compound & symmetry & system & theory & remark & result \\
\hline
atomic Cl adsorbed on Co/Si-terminated CoSi(100) precovered with 3.2 Me-amd per nm² & - & 1.56 nm² cell, Me-amd: N,N'-dimethylacetamidinate & RPBE//rev-vdW-DF2 & the same calculation in rev-vdW-DF2 missed its lab check on clean surfaces; the layer rearranges into a lower form than its reference; the clean surface's cell may differ in width & ΔΔE_ads vs. clean surface (positive = weaker binding) 0.17 eV \\
amorphous In-Ga-Zn oxide (In:Ga:Zn = 3:2:1) & - & O atom (bonded to 1 In and 2 Ga; 3.09 Å from the defect) at an O vacancy holding one H (charge -1; as H on metal; the missing O was bonded to 1 In, 1 Ga and 1 Zn; nearest metals In at 1.7 Å, Ga at 1.8 Å, Ga at 2.7 Å, Ga at 3.1 Å and In at 3.7 Å) & HSE06 on r2SCAN geometries & such values missed their lab check; a learned potential made the glass; metals trap two of the electrons, and in HSE06 such forms are almost never as stable as charge +1; includes a lasting rearrangement of the glass & C_Q (e²qQ/h) of ¹⁷O 5.40 MHz \\
amorphous 1:3:2 indium-gallium-zinc oxide & - & Ga atom (bonded to 4 O; 3.66 Å from the defect) at an O vacancy holding one H (charge +1; as H on metal; the missing O was bonded to 1 Ga and 3 Zn; nearest metals Zn at 1.9 Å, Zn at 1.9 Å, Ga at 2.4 Å, Zn at 3.0 Å and Ga at 3.4 Å) & r²SCAN & not checked against measurements; a learned potential made the glass; without the cell's charged background, about 0.2 eV higher per unit of positive charge; with the core hole its sign may differ & Ga 1s binding energy shift without final-state effects, relative to the Ga average in the defect-free film -0.05 eV; initial-state contribution to the Ga 1s binding energy shift, referenced to the same atom with no defect present -0.03 eV \\
the second intermediate in the aqueous oxidation of the Si-Ge bond of Si(OH)3-Ge(SiH3)3 (a cluster model of SiGe) by HO2⁻ & - & 3 further explicit waters, etchant at 1 mol/L, multistep oxidation; at this point: with the bond broken and a new group on the center & B3LYP-D4/C-PCM & - & Si–Ge_LG distance (LG: leaving group) 4.627 Å \\
surface reaction Rh(CH$_{2}$CHCH$_{2}$)$_{3}$_ads → Rh(CH$_{2}$CHCH$_{2}$)$_{2}$_ads + CH$_{2}$CHCH$_{2}$_ads on Rh(111) with an I precoverage of 3.8 × 10¹⁴ atoms/cm² & - & slab area 1.57 × 10⁻¹⁴ cm² per cell & RPBE//rev-vdW-DF2 & only an estimate, as no saddle converged & E$_{a}$,rev (from separately adsorbed products) 1.11 eV \\
ordered Hf$_{0.5}$Zr$_{0.5}$O$_{2}$ & Pc & aluminum atom occupying a zirconium lattice site paired with a tungsten atom occupying a hafnium lattice site, polar orthorhombic phase, Hf and Zr in alternate (001) planes, charge -2, spin 3/2, about C1 symmetry, nucleus: Hf with 7 O at 2.05 to 2.23 Å, 3.44 Å from the atom with the most spin & r2SCAN on HSE06 geometries & - & ∫(ρ↑ − ρ↓) dV over the atom's Voronoi cell 0.009 electrons \\
cubic zinc monoselenide & - & palladium interstitial & DD-RSH-CAM & a lower state may be missing; this method missed its lab check on levels & zero-phonon line for electron capture in charge state +1 1.78 eV; relaxation energy for electron capture in charge state +1 0.45 eV; mean energy of the phonons coupled to electron capture by a center of charge +1 20 meV; classical ΔE$_{b}$ for nonradiative electron capture at charge +1 0.99 eV; E$_{em}$ (radiative e⁻ capture, initial charge +1) 1.33 eV; emission FWHM at room temperature for electron capture in charge state +1 0.37 eV \\
reaction Al(CH3CH(CH2)CH3)3* → Al(CH3CH(CH2)CH3)2* + CH3CH(CH2)CH3* on Al/Ni-terminated NiAl(110) precovered with 2.4 Me-amd per nm² & - & 1.64 nm² cell, Me-amd: N,N'-dimethylacetamidinate & rev-vdW-DF2 & this method missed its lab check on clean surfaces' barriers; the layer rearranges into a higher form than its reference, and a lower one may exist; any barrier to entering the layer is left out & apparent activation energy relative to the gas-phase reactant 0.00 eV \\
Ga-Zn-O in the amorphous phase (Ga:Zn at. ratio 1:2) & - & O atom (bonded to 2 Ga and 1 Zn; to 2 Ga and 2 Zn without the defect; 1.22 Å from the defect) at an O vacancy with one H 2.1 Å away (charge +1; as H on metal; the missing O was bonded to 3 Ga; the metals nearest to the vacant site are Ga at 1.9 Å, Ga at 2.2 Å, Ga at 2.4 Å, Zn at 2.6 Å and Zn at 2.7 Å) & r²SCAN & not checked against measurements; a learned potential made the glass; without the cell's charged background, about 0.2 eV higher per unit of positive charge; with the core hole its sign may differ & O 1s binding energy shift without final-state effects, relative to the O average in the defect-free film 0.58 eV; initial-state contribution to the O 1s binding energy shift, referenced to the same atom with no defect present 0.39 eV \\
Si$_{0.5}$Ge$_{0.5}$(100)-(2×1), with one F on each dimer atom & - & etch step F(g) → F (on its neighbour Si), with none of the surface's bonds parted, though Ge-Si is stretched to 3.0 Å (the first reaction of F• near the Ge-Si back bond of (*Si)2(*SiF)GeF), near the site: one Si atom starts bonded to Si at 2.35, Ge at 2.39, Ge at 2.40, Ge at 2.40 Å, 1.22 nm² cell & r2SCAN+rVV10 & its electronic state is in doubt; one random arrangement of the alloy & product-state length of the new Si-F bond 1.64 Å \\
a Si dangling bond (backed by two Si and one O) near the interface of La-doped HfO2/SiO2 on Si(001) & - & 0.5 Å into the Si from interface 1, the upper (001) face of Si against SiO2, total charge +1, reaction: Si-H → bare Si + H in a nearby bond & HSE06 + transition-state theory with a kT/h prefactor & one path at one site in one model; this method missed its lab check & log10(k$_{reverse}$ [s⁻¹]) at 125 °C, incl. ZPE 6.5; log10(k$_{reverse}$ [s⁻¹]) at 400 °C, incl. ZPE 9.4 \\
m-zirconium oxide & - & titanium atom occupying a zirconium lattice site, total spin moment of 2 μB in the +2 charge state and 1 μB in the +1 charge state & HISS & the same atoms are lower as another defect; the host itself traps this carrier about as well; this method missed its lab check & (2+/+) defect level above the top of the valence band 0.77 eV; (2+/+) defect level below the bottom of the conduction band 5.36 eV \\
anatase TiO2 & I41/amd & Al on Ti's site, net spin 2 μB at charge +1 and 1 μB at charge 0 & r²SCAN & the same atoms are lower as another defect; one charge would lose its carrier to a band; the host also self-traps holes; such energies were too low in their lab check & vertical photoionization energy for hole emission from charge state +1 0.86 eV \\
gaseous Ir(PF3) & - & name: (trifluorophosphine)iridium & binary-encounter-Bethe (BEB) theory on G0W0 levels//ωB97X-D3(BJ) & not checked against measurements & total electron-impact ionization cross section at 10 eV 0.479 Å²; total electron-impact ionization cross section at 12 eV 1.57 Å²; total electron-impact ionization cross section at 15 eV 3.07 Å²; total electron-impact ionization cross section at 20 eV 5.51 Å²; total electron-impact ionization cross section at 30 eV 9.27 Å²; total electron-impact ionization cross section at 50 eV 12.5 Å² \\
gas-phase dissociative ionization e⁻ + ZrCl3(OEt) → ZrCl3⁺ + OEt + 2 e⁻ & - & - & CCSD(T)//ωB97X-D3(BJ) & not checked against measurements; a structure keeps a stray imaginary mode & 0 K thermochemical limit for the reaction 13.03 eV \\
magnesium interfacial diffusion at the coincidence-lattice interface of Cu(111) against Ta-terminated WC-type TaN(0001) & - & lattices matched 4:3 by surface cells, in-plane rotation 30°, TaN lattice strained to fit by -0.6% and -0.6% & GGA-PBEsol & the same calculation in r2SCAN missed its lab check; an idealized interface & substitutional Mg energy relative to the most stable Mg site there 0.00 eV; substitutional magnesium–copper vacancy pair energy relative to the most stable magnesium state there 0.37 eV \\
La$_{2}$O$_{3}$ in non-crystalline form & - & reaction La-O + HCl → La-Cl + H-O of one molecule with one La-O bond, reaction at one typical 2.46 Å bond, where the attacked La has 7 O ligands and the departing O binds 4 La at 104°, 106° and 135° to that bond & r2SCAN+rVV10 & this method missed its lab check on reaction energies; a learned potential made the glass; other bonds change too; the search is unsure in glasses with a metal; the molecule falls apart with no barrier; the attacked bond doesn't fully break; includes a lasting rearrangement of the glass & reaction free energy ΔG (T = 25 °C, p = 1 bar for each gas) -0.88 eV; reaction free energy ΔG (T = 400 °C, p = 1 bar for each gas) -0.32 eV; reaction free energy ΔG (T = 900 °C, p = 1 bar for each gas) 0.39 eV \\
gaseous Sn(OH)(Me-amd) & - & name: (N,N'-dimethylacetamidinato)(hydroxo)tin & G0W0@ωB97X-D3(BJ)//ωB97X-D3(BJ) & not checked against measurements & binding energy of occupied level 14, counted from the highest, with levels of like energy grouped 15.9 eV; binding energy of occupied level 15, counted from the highest, with levels of like energy grouped 16.5 eV; binding energy of occupied level 16, counted from the highest, with levels of like energy grouped 16.7 eV; binding energy of occupied level 17, counted from the highest, with levels of like energy grouped 17.7 eV; binding energy of occupied level 18, counted from the highest, with levels of like energy grouped 21.4 eV; binding energy of occupied level 19, counted from the highest, with levels of like energy grouped 23.2 eV \\
(01$\bar{1}$2) face of α-AlF$_{3}$ after addition of one AlF$_{3}$ formula unit & - & ligand transfer F* + TiCl4 → Cl* + TiFCl3, which hands Cl to the added Al atom (originally bonded to 5 F; already with 2 Cl in place of as many F), periodic surface cell, 1.92 nm² in area & r2SCAN+rVV10 & this method missed its lab check on barriers; a higher saddle may lie on the way; a lower path may exist; other bonds change too; the barrier may be largely the molecule's release from another site; the product has a lower form & overall energy barrier, desorption included (largest energy rise from any state to any later state) 2.61 eV \\
In-Ga-O in the amorphous phase (In:Ga at. ratio 1:5) & - & Ga atom (bonded to 4 O; 3.84 Å from the defect) at interstitial H (charge +1; as a hydroxyl; nearest metals Ga at 2.5 Å, Ga at 2.6 Å, In at 2.7 Å, Ga at 3.2 Å and Ga at 3.4 Å) & HSE06 on r2SCAN geometries & such values missed their lab check; a learned potential made the glass; includes a lasting rearrangement of the glass & ⁷¹Ga NMR quadrupolar coupling parameter C_Q -15.2 MHz \\
dissociation of adsorbed (CH3)2NNH2 to adsorbed N(CH3)2 and NH2 on the Mo(110) surface with (CH3)3CN preadsorbed at a coverage of 2.9 nm⁻² & - & slab cell with a surface area of 1.75 nm² & optB88-vdW//rev-vdW-DF2 & the same calculation in rev-vdW-DF2 missed its lab check on clean surfaces' barriers & activation energy from the adsorbed reactant 0.34 eV \\
GaN(0001) with a mixed termination of 75% Ga–NH$_{2}$ and 25% Ga–NH$_{3}$, after Cl replaces 5.7 × 10¹⁴ NH$_{2}$ per cm² & - & reaction NH2(surface) + HCl(g) → Cl(surface) + NH3(g), periodic surface cell, 1.05 nm² in area & rev-vdW-DF2//r2SCAN+rVV10 & not checked against measurements; the polar slab has an unscreened field & cumulative average reaction energy up to this coverage, starting from zero -0.95 eV; mean energy change of the reaction on going from 2.9 nm⁻² to this coverage -0.79 eV \\
V_O with added F near the a-HfO$_{2}$/a-SiO$_{2}$ interface & - & z = 1.5 Å into amorphous SiO$_{2}$, with z = 0 at interface 1 & HSE06 & one site in one model & total spin magnetisation in charge state +1 0.00 μ_B; distance from the F atom to its nearest bonded neighbor, Si, in the +1 charge state 1.636 Å; IAO partial charge on F (charge state +1) -0.48 e \\
In-Zn-O in the amorphous phase (In:Zn at. ratio 1:5) & - & Zn atom (bonded to 4 O; 3.22 Å from the defect) at interstitial H (charge -1; as H on metal; nearest metals Zn at 1.7 Å, In at 1.9 Å, Zn at 2.7 Å, Zn at 2.8 Å and Zn at 3.0 Å) & r²SCAN & not checked against measurements; a learned potential made the glass; usually not the lowest form at this charge; includes a lasting rearrangement of the glass; without the cell's charged background, about 0.2 eV higher per unit of positive charge; with the core hole its sign may differ & Zn 1s binding energy shift without final-state effects, relative to the Zn average in the defect-free film -0.25 eV; initial-state contribution to the Zn 1s binding energy shift, referenced to the same atom with no defect present 0.04 eV \\
oxygen vacancy near the interface between Al$_{2}$O$_{3}$ and Ga-terminated GaAs(001) & - & 0.1 Å into the amorphous Al2O3 from interface 1, the upper cation-terminated (001) face of GaAs against Al2O3 & TASK & one site in one model; one charge is only metastable; includes a wider rearrangement of the stack; the same calculation in HSE06 missed its lab check & 0/-1 CTL relative to the GaAs VBM 1.86 eV; 0/-2 CTL relative to the GaAs VBM 1.69 eV \\
Os$_{2}$Al$_{3}$ & I4/mmm & unsupported (101) film with a thickness of 1.27 nm, made, 21 atomic planes thick, aluminum outermost on each side, initially 0.59 Å from the aluminum plane beneath & r²SCAN & not checked against measurements; magnetic here, unlike the bulk, perhaps spuriously & per-atom excess energy E$_{exc}$ vs. bulk (0 K, extra atoms vs. Al metal) 0.246 eV per atom; nominal-area surface energy γ (0 K, excess atoms at the chemical potential of bulk Al metal) 1.84 J/m² \\
shorted FeCAP made of (001)-oriented Pca21 ZrO$_{2}$ and W(110) electrodes & - & 8 cation planes thick, bcc W strained to fit the film, abrupt single-domain model, polarization counted from cubic fluorite, polarized from bottom to top, with one O moved from the film's outermost layer into the electrode at the bottom interface, one per 80 Å², neutral cell, planes counted from the interface that the polarization points away from & r2SCAN+rVV10 & not checked against measurements & DOS(E$_{F}$) of cation plane 7 0.0073 per eV per cation; DOS(E$_{F}$) of cation plane 8 0.18 per eV per cation \\
Cu & Fm-3m & solute Zn on the (111) surface, unreconstructed, with the A step (close-packed, with a square microfacet), on the vicinal (557) surface with terraces 12.4 Å wide, one Zn per 7.6 Å of step, with Zn in place of a top-layer Cu atom at the step's foot & GGA-PBEsol & - & height h above the ideal (unrelaxed) step edge -1.93 Å; lateral position relative to the bulk-terminated step edge (lower-terrace side positive) 1.54 Å; nearest Zn–Cu separation 2.50 Å \\
gaseous Sc(NH2NH)(MeCp)2 & - & - & ωB97X-D3(BJ) & - & dipole moment 2.50 D \\
diamond cubic Si & Fd-3m & Au on Si's site next to Ge on Si's site, charge +1, spin 1, about Cs symmetry, nucleus: Au with 3 Si at 2.43 Å and 1 Ge at 2.57 Å, part of the defect and with the most spin & PBEsol on HSE06 geometries & transition-metal guests' couplings missed their lab check; the ground state is unsure; the orbital term is left out, and may be large & isotropic hyperfine parameter a for ¹⁹⁷Au -14.9 MHz; b(¹⁹⁷Au) (A$_{∥}$ = A$_{iso}$ + 2b) -7.78 MHz \\
monoclinic hafnium dioxide & - & lanthanum atom occupying a hafnium lattice site paired with a tantalum atom occupying a hafnium lattice site, charge +1, spin 1/2, about C1 symmetry, nucleus: Hf with 7 O at 2.02 to 2.49 Å, 2.04 Å from the atom with the most spin & HSE06 & - & ∫(ρ↑ − ρ↓) dV over the atom's Voronoi cell -0.014 electrons; s contribution to the site's PAW-sphere spin magnetisation -0.001 electrons; p-projected spin magnetization within the atom's PAW sphere -0.001 electrons; d-projected spin magnetization within the atom's PAW sphere -0.013 electrons \\
Ti2AlC & P63/mmc & Zr on Al's site & r²SCAN & not checked against measurements & Zr impurity formation energy, referenced to bulk Zr and bulk Al 1.32 eV \\